Compound	Symmetry	Functional	Result
LaMgRh	Pnma	r2SCAN meta-GGA	elastic constant C11 84.0 GPa; elastic constant C12 62.7 GPa; elastic constant C13 53.4 GPa; elastic constant C22 102 GPa; elastic constant C23 61.6 GPa; elastic constant C33 101 GPa
Zr6NbZn	Fmmm	r2SCAN meta-GGA	elastic constant C11 140 GPa; elastic constant C12 92.4 GPa; elastic constant C13 61.3 GPa; elastic constant C22 118 GPa; elastic constant C23 88.7 GPa; elastic constant C33 156 GPa
LaSiTe3	P21/c	r2SCAN+rVV10	elastic constant C46 -0.5 GPa
ZrTi2Mn	P4/mmm	r2SCAN meta-GGA	elastic constant C11 247 GPa; elastic constant C12 77.1 GPa; elastic constant C13 85.9 GPa; elastic constant C33 167 GPa; elastic constant C44 33.6 GPa; elastic constant C66 44.7 GPa
MgCrF4	C2/c	r2SCAN+U	elastic constant C46 0.0 GPa
As5Te7I	Cm	r2SCAN+rVV10	elastic constant C46 -3.9 GPa
Ti5MoSn2	I4/mmm	r2SCAN meta-GGA	elastic constant C11 204 GPa; elastic constant C12 80.0 GPa; elastic constant C13 96.2 GPa; elastic constant C33 219 GPa; elastic constant C44 67.9 GPa; elastic constant C66 28.9 GPa
CuC3N3H4Br	P-1	r2SCAN+rVV10	elastic constant C44 11.5 GPa; elastic constant C55 27.9 GPa; elastic constant C66 9.0 GPa; elastic constant C14 4.1 GPa; elastic constant C15 29.4 GPa; elastic constant C16 2.8 GPa
Ag4In5Ga2	P-1	r2SCAN meta-GGA	elastic constant C24 7.7 GPa; elastic constant C25 1.3 GPa; elastic constant C26 0.1 GPa; elastic constant C34 6.5 GPa; elastic constant C35 1.1 GPa; elastic constant C36 0.7 GPa
Hf3Pd12In	P4/mmm	r2SCAN meta-GGA	elastic constant C11 270 GPa; elastic constant C12 144 GPa; elastic constant C13 141 GPa; elastic constant C33 264 GPa; elastic constant C44 101 GPa; elastic constant C66 105 GPa
Mg5TiIn2	Amm2	r2SCAN meta-GGA	elastic constant C44 21.8 GPa; elastic constant C55 32.0 GPa; elastic constant C66 26.5 GPa
TiMn2GaC2	P63/mmc	r2SCAN meta-GGA	elastic constant C11 315 GPa; elastic constant C12 69.1 GPa; elastic constant C13 99.9 GPa; elastic constant C33 328 GPa; elastic constant C44 115 GPa
Hf5Fe4Pt	P4/mmm	r2SCAN meta-GGA	elastic constant C11 282 GPa; elastic constant C12 86.1 GPa; elastic constant C13 105 GPa; elastic constant C33 289 GPa; elastic constant C44 58.1 GPa; elastic constant C66 62.3 GPa
La3YMg4	P4/mmm	r2SCAN meta-GGA	elastic constant C11 49.2 GPa; elastic constant C12 31.0 GPa; elastic constant C13 29.4 GPa; elastic constant C33 48.2 GPa; elastic constant C44 36.5 GPa; elastic constant C66 42.3 GPa
Sr2RhIrGa4	Amm2	r2SCAN meta-GGA	elastic constant C44 20.0 GPa; elastic constant C55 30.0 GPa; elastic constant C66 54.5 GPa
Sc6GaTe5	C2/m	r2SCAN+rVV10	elastic constant C11 115 GPa; elastic constant C12 37.0 GPa; elastic constant C13 47.2 GPa; elastic constant C22 117 GPa; elastic constant C23 48.2 GPa; elastic constant C33 105 GPa